DFT results

1. monoclinic SrZnGa in C2/m, #12: DFT (r2SCAN) elastic stiffness constant C44 32.4 GPa, elastic stiffness constant C55 18.5 GPa, elastic stiffness constant C66 37.7 GPa, elastic stiffness constant C15 1.3 GPa, elastic stiffness constant C25 9.9 GPa, elastic stiffness constant C35 -3.9 GPa
2. SrAgSn4 in P21/m: DFT (r2SCAN) ΔE_f -0.19 eV/atom
3. hexagonal Ca3Pd2Ag3 in P-62m, #189: DFT (r2SCAN) ε″ (interband, 0.5 eV) 36, ε″ (interband, 0.75 eV) 22, ε″ (interband, 1 eV) 17, ε″ (interband, 1.25 eV) 14, ε″ (interband, 1.5 eV) 13, ε″ (interband, 2 eV) 12
4. C20H24N2O14Rb2 in P-1: r²SCAN+rVV10 elastic stiffness constant C45 3.0 GPa, elastic stiffness constant C46 0.7 GPa, elastic stiffness constant C56 -1.7 GPa
5. Pt3Sn2Bi in Cmcm: DFT (r2SCAN) width of the hyperbolic region 0.00 eV, ⟨ε_2^inter⟩ (800–2500 nm) 52
6. Zr4ZnSnC2 in P-6m2: DFT (r2SCAN) lightness in the CIE L*a*b* color space 75, CIELAB red-green coordinate a* 1, CIE b* 8, C* 8
7. triclinic C7H5BrO3 in P-1, #2: r²SCAN+rVV10 energy offset between the first and second valence bands 0.09 eV
8. rhombohedral GaAl2VO6 in R3, #146: r²SCAN+U mean atomic spin moment of vanadium including its induced spin density 2 μ_B